Simulation summary

Task: estimate the AFQMC on cohesion (with the RPA's size correction) result for K2NaAlH6 (space group Fm-3m).
Answer: cohesive energy from auxiliary-field quantum Monte Carlo 2.40 eV atom⁻¹ and correlation fraction of the cohesive energy (E_coh^corr/E_coh) 29 %

Task: estimate the AFQMC on cohesion (with the RPA's size correction) result for Li2PbMgO4 (lithium lead magnesium oxide) (space group I-4m2).
Answer: cohesive energy from auxiliary-field quantum Monte Carlo 4.40 eV atom⁻¹ and correlation fraction of the cohesive energy (E_coh^corr/E_coh) 42 %

Task: estimate the AFQMC on cohesion (with the RPA's size correction) result for gamma-P3N5 (space group Imm2).
Answer: cohesive energy from auxiliary-field quantum Monte Carlo 4.65 eV atom⁻¹ and correlation fraction of the cohesive energy (E_coh^corr/E_coh) 56 %

Q: What does AFQMC on cohesion (with the RPA's size correction) give for LiBaH3 (lithium barium hydride) (space group Pm-3m)?
A: The cohesive energy from auxiliary-field quantum Monte Carlo is 2.75 eV atom⁻¹ and the correlation fraction of the cohesive energy (E_coh^corr/E_coh) is 28 %.

Q: What does AFQMC on cohesion (with the RPA's size correction) give for γ-CuI (space group F-43m)?
A: The cohesive energy from auxiliary-field quantum Monte Carlo is 2.85 eV atom⁻¹ and the correlation fraction of the cohesive energy (E_coh^corr/E_coh) is 51 %.
In the lab, it shows a cohesive energy of 2.65 eV per atom.

Task: estimate the AFQMC on cohesion (with the RPA's size correction) result for Li4Ca3Si2N6 (space group C2/m).
Answer: cohesive energy from auxiliary-field quantum Monte Carlo 4.51 eV atom⁻¹ and correlation fraction of the cohesive energy (E_coh^corr/E_coh) 41 %

Q: What does AFQMC on cohesion (with the RPA's size correction) give for LiAgF4 (space group C2/m)?
A: The cohesive energy from auxiliary-field quantum Monte Carlo is 3.04 eV atom⁻¹ and the correlation fraction of the cohesive energy (E_coh^corr/E_coh) is 48 %.

Q: What does AFQMC on cohesion (with the RPA's size correction) give for NaHF2 (space group I4/mcm)?
A: The cohesive energy from auxiliary-field quantum Monte Carlo is 3.66 eV atom⁻¹ and the correlation fraction of the cohesive energy (E_coh^corr/E_coh) is 30 %.

Task: estimate the AFQMC on cohesion (with the RPA's size correction) result for CsAg3O2 (cesium silver oxide) (space group P-3m1).
Answer: cohesive energy from auxiliary-field quantum Monte Carlo 2.85 eV atom⁻¹ and correlation fraction of the cohesive energy (E_coh^corr/E_coh) 69 %

Q: What does AFQMC on cohesion (with the RPA's size correction) give for CdGeN2 (space group I-42d)?
A: The cohesive energy from auxiliary-field quantum Monte Carlo is 3.82 eV atom⁻¹ and the correlation fraction of the cohesive energy (E_coh^corr/E_coh) is 56 %.

Q: What does AFQMC on cohesion (with the RPA's size correction) give for rock salt AgI?
A: The cohesive energy from auxiliary-field quantum Monte Carlo is 2.46 eV atom⁻¹ and the correlation fraction of the cohesive energy (E_coh^corr/E_coh) is 51 %.
Measurements on AgI (phase not stated) find a cohesive energy of 109 kcal/mol (four-coordinate structure).

Task: estimate the AFQMC on cohesion (with the RPA's size correction) result for Cs3InH6 (cesium indium hydride) (space group R-3m).
Answer: cohesive energy from auxiliary-field quantum Monte Carlo 2.03 eV atom⁻¹ and correlation fraction of the cohesive energy (E_coh^corr/E_coh) 34 %

Q: What does AFQMC on cohesion (with the RPA's size correction) give for PbBrF (space group P4/nmm)?
A: The cohesive energy from auxiliary-field quantum Monte Carlo is 3.70 eV atom⁻¹ and the correlation fraction of the cohesive energy (E_coh^corr/E_coh) is 42 %.

Q: What does AFQMC on cohesion (with the RPA's size correction) give for BeAl2O4 (beryllium aluminum oxide) (space group Fd-3m)?
A: The cohesive energy from auxiliary-field quantum Monte Carlo is 6.36 eV atom⁻¹ and the correlation fraction of the cohesive energy (E_coh^corr/E_coh) is 28 %.

Q: What does AFQMC on cohesion (with the RPA's size correction) give for CaBePF (space group P4/nmm)?
A: The cohesive energy from auxiliary-field quantum Monte Carlo is 4.52 eV atom⁻¹ and the correlation fraction of the cohesive energy (E_coh^corr/E_coh) is 29 %.

Task: estimate the AFQMC on cohesion (with the RPA's size correction) result for Li2MgBr4 (space group Cmmm).
Answer: cohesive energy from auxiliary-field quantum Monte Carlo 3.29 eV atom⁻¹ and correlation fraction of the cohesive energy (E_coh^corr/E_coh) 28 %